At the BLYP+D3(BJ)+SOC level, Cd₂TeSe (P-4m2, #115) shows a mixing energy relative to CdTe and CdSe in the F-43m structure of 11.52 meV per atom.

At the PBE level, Cd₄TeSe₃ (P-43m, #215) shows a mixing energy relative to CdTe and CdSe in the F-43m structure of 10.49 meV per atom.